Computed values

Q: What does SCAN give for scandium aluminum nitride (ScAlN2) [P-4m2]?
A: The average volume per atom is 12.3 Å^3/atom.

Task: estimate the DFT (PBEsol) result for intermetallic AgZn2 [I4/mcm].
Answer: enthalpy of formation 0.13 eV per atom

Q: What does PET-OMAD-S (machine-learned potential) give for TiAlN2 [P-4m2]?
A: The C44 is 102.9 GPa, the νH is 0.320, the longitudinal sound velocity vl (polycrystalline) is 8.914 km/s, the transverse wave speed cT in a polycrystalline solid is 4.586 km/s and the θD from elastic constants is 682.2 K.

Task: estimate the DFT (PBEsol) result for c-boron arsenide (ε_[111] = +1.5%, uniaxial).
Answer: me* 0.30 m_0